DFT results

Formula & Space group & Functional & Modulus of elasticity [GPa] & experiment \\
\hline
LaCu$_{3}$Cr$_{4}$O$_{12}$ & Im$\bar{3}$ & r2SCAN+U & 313 & - \\
tetragonal Mn2Sb & P4/nmm & r2SCAN meta-GGA & 50 & - \\
AgCuCdSnSe$_{4}$ & I$\bar{4}$ & r2SCAN+rVV10 & 45 & - \\
InGaAsP & R3m & r2SCAN meta-GGA & 97 & - \\
AgCuHgGeTe4 & I-4 & r2SCAN meta-GGA & 48 & - \\
Ba$_{3}$Ti$_{3}$O$_{8}$ & P4/mmm & r2SCAN meta-GGA & 218 & - \\
Rb2PdF5 & P4/mmm & r2SCAN+rVV10 & 37 & - \\
chromium germanium carbide MAX phase & P6$_{3}$/mmc & r2SCAN meta-GGA & 192 & Young's modulus 200 GPa (polycrystal) \\
Cu$_{2}$ZnSiTe$_{2}$Se$_{2}$ & C2 & r2SCAN meta-GGA & 75 & - \\
BaBi$_{2}$O$_{4}$ & C2/m & r2SCAN meta-GGA & 29.8 & - \\
Y$_{2}$In & P6$_{3}$/mmc & r2SCAN meta-GGA & 77 & - \\
GdFeB$_{4}$ & Pbam & r2SCAN meta-GGA & 415 & - \\